{"compound": "CuNi2In", "space_group": "No. 63", "method": "r2SCAN", "R at 589 nm [%]": 57.17, "index of refraction at 589 nm": 2.388, "absorption index k at 589 nm": 3.290, "index of refraction at 193 nm": 1.403, "absorption index k at 193 nm": 1.967}
{"compound": "TiRh4Al5", "space_group": "No. 123", "system": "neutral missing aluminum atom (site 2 of 3), 40-atom supercell, elemental reference states", "method": "r²SCAN+SOC", "remark": "doubtful: it includes the strain energy of another functional's geometry", "E_f [eV]": 2.66}
{"compound": "Ti2TaBi", "system": "(110) surface slab, ~12 Å thick", "method": "PBEsol", "average DOS within approximately ±0.2 eV of the Fermi level [states/eV per atom]": 0.872}
{"compound": "Mg3ZnCd6S2Te8", "space_group": "No. 1", "method": "r2SCAN", "average Zn nearest-neighbor distance [Å]": 2.361}
{"compound": "TiNb2", "space_group": "No. 139", "system": "(110) surface, 11.5 Å slab", "method": "r2SCAN", "mean nearest-neighbour (NN) spacing [Å]": 2.743, "film thickness measured between the outermost atomic centers [Å]": 9.198, "minimum distance between any two atoms [Å]": 2.704}
{"compound": "AgSnMnTe3", "space_group": "No. 11", "system": "(001) surface, 9.3 Å slab", "method": "r2SCAN", "magnetic moment [Bohr magnetons per atom]": 0.67}
{"compound": "Cd3Zn3S4Se2", "space_group": "No. 5", "system": "(100) surface, 6.0 Å slab", "method": "HSE06", "calculated minimum direct band gap [eV]": 2.946}
{"compound": "Mn2As2Se5S3", "space_group": "No. 1", "method": "rev-vdW-DF2", "formation enthalpy [eV per atom]": -0.31}
{"compound": "Ag7Al3", "space_group": "Pmm2", "system": "(110) surface, 4.7 Å film", "method": "LDA", "work function φ [eV]": 4.62}
{"compound": "Ag2HgSI2", "space_group": "No. 36", "system": "(100) surface, 13.6 Å slab", "method": "HSE06", "surface energy σ [J m-2]": 0.11}
{"compound": "marcasite FeS2", "expt.": "FeS2 (phase not stated): Debye temperature = 645 K (22 to 57 K, calorimetric, mean value fitted over temperature range); FeS2 (pyrite, Pa-3): shear modulus = 132.5 GPa, Young's modulus = 299.9 GPa, Poisson's ratio = 0.15, longitudinal speed of sound = 8.1 km/s, transverse speed of sound = 5.18 km/s", "method": "MACE-MPA-0 (machine-learned potential)", "VRH shear modulus G [GPa]": 116.5, "Young's modulus (Voigt–Reuss–Hill average) [GPa]": 290.5, "Poisson's ratio (Voigt–Reuss–Hill average)": 0.247, "longitudinal wave speed cL in a polycrystal [km/s]": 8.347, "polycrystalline transverse sound velocity [km/s]": 4.838, "Debye temperature ΘD from the average sound velocity [K]": 674.0}
{"compound": "Pt3In7", "space_group": "No. 229", "system": "manganese dopant on a platinum site, substitution level 1/12", "method": "HSE06", "average DOS within approximately ±0.4 eV of the Fermi level [states/eV per atom]": 0.225, "spin polarization near EF [%]": -14.19, "maximum local spin moment [μB]": 4.233}
{"compound": "RbGeSbBr6", "space_group": "P312", "method": "SevenNet-0 (machine-learned potential)", "formation enthalpy [eV per atom]": -1.01}
{"compound": "Po2Bi2S", "space_group": "No. 166", "system": "isolated sheet, 2 ML", "method": "r²SCAN+rVV10", "direction-averaged hole mass mh (harmonic mean) [m_e]": 0.234}
{"compound": "V2CrMn", "space_group": "P4/mmm", "system": "Sb substituting for Cr, 1 in 8", "method": "HSE06", "average DOS within approximately ±0.4 eV of the Fermi level [states/eV per atom]": 0.439}
{"compound": "Ta2NbVN4", "space_group": "P-6m2", "system": "O substituting for N (next to 3 Ta and 3 V), 1 in 16", "method": "r2SCAN", "cell parameter a [Å]": 2.904, "c lattice constant [Å]": 11.29, "⟨d⟩ from the doped site to its 6 NNs [Å]": 2.196, "relative change in volume per atom [%]": 0.204}
{"compound": "Zr2MoB6", "space_group": "No. 191", "system": "(10-10) surface, 4.6 Å slab", "method": "PBEsol", "work function φ [eV]": 4.21}
{"compound": "AuGaS2", "space_group": "No. 166", "system": "(11-20) surface, 3.6 Å slab", "method": "HSE06", "calculated band gap Eg [eV]": 3.42}
{"compound": "La3CuAl3Si2", "space_group": "No. 157", "system": "neutral copper self-interstitial, supercell of 27 atoms", "method": "MS0", "average DOS within approximately ±0.4 eV of the Fermi level [states/eV per atom]": 0.376}
{"compound": "wurtz-stannite MgCu2SiSe4", "system": "tungsten dopant on a silicon site, with 12.5% tungsten", "method": "HSE06", "cell parameter a [Å]": 8.004, "b lattice parameter [Å]": 6.848, "c lattice constant [Å]": 6.553, "⟨d⟩ from the doped site to its 4 NNs [Å]": 2.422, "relative change in volume per atom [%]": 0.659}
{"compound": "Zr6FeAl2", "space_group": "No. 189", "method": "PBEsol", "average DOS within approximately ±0.4 eV of the Fermi level [states/eV per atom]": 1.050}
{"compound": "In4Ga2As3Sb3", "space_group": "No. 1", "system": "neutral indium antisite on the arsenic site (site 3 of 3), 36-atom supercell, elemental reference states", "method": "r²SCAN+D3(BJ)+SOC", "remark": "doubtful: it includes the strain energy of another functional's geometry", "E_f [eV]": 2.00}
{"compound": "Ca2La4As3N2", "space_group": "No. 139", "system": "neutral missing arsenic atom (8-fold site), supercell of 33 atoms", "method": "SG4", "average DOS within approximately ±0.4 eV of the Fermi level [states/eV per atom]": 0.300}
{"compound": "Y8CoAgAu", "space_group": "No. 8", "method": "TPSS", "average DOS within approximately ±0.4 eV of the Fermi level [states/eV per atom]": 0.967}
{"compound": "Y2AgSe", "space_group": "No. 63", "system": "(001) surface, 8.3 Å slab", "method": "MS-PBEl", "average DOS within approximately ±0.2 eV of the Fermi level [states/eV per atom]": 0.685}
{"compound": "LaFeSn3", "space_group": "I4mm", "method": "vdW-DF2", "average DOS within approximately ±0.2 eV of the Fermi level [states/eV per atom]": 0.575}
{"compound": "SrInGaS4", "space_group": "No. 23", "method": "HSE06", "E_onset (α = 10 μm⁻¹) [eV]": 4.348, "R at 589 nm [%]": 15.30, "index of refraction at 589 nm": 2.285, "absorption index k at 589 nm": 0.000, "index of refraction at 193 nm": 2.716, "absorption index k at 193 nm": 1.286}
{"compound": "Pd3Ni2", "space_group": "No. 15", "system": "(001) surface, 8.6 Å slab", "method": "HSE06", "work function φ [eV]": 4.65}
{"compound": "hP12-WB2", "space_group": "No. 194", "system": "iridium dopant on a tungsten site, substitution level 1/16", "method": "optPBE-vdW", "average DOS within approximately ±0.4 eV of the Fermi level [states/eV per atom]": 0.280}
{"compound": "CoNi2Al2", "system": "(001) film, about 7 Å thick (on the ordered crystal's own axes), with Pt for the outermost Ni", "method": "PBEsol+DMFT", "largest persistent d-electron local moment in the paramagnet [μB]": 0.228, "maximum instantaneous local moment of a d shell [μB]": 1.305, "quasiparticle mass renormalisation": 1.212}
{"compound": "FeCuBi2O6", "space_group": "No. 146", "system": "neutral missing oxygen atom (3-fold site), 40-atom supercell, elemental reference states", "method": "r²SCAN+rVV10", "remark": "not the ground state; doubtful: it includes the strain energy of another functional's geometry", "E_f [eV]": 1.63}
{"compound": "Mg6Sn5Bi", "space_group": "No. 12", "system": "antimony dopant on a tin site (site 3 of 3), substitution level 1/10", "method": "HSE12", "average DOS within approximately ±0.4 eV of the Fermi level [states/eV per atom]": 0.366}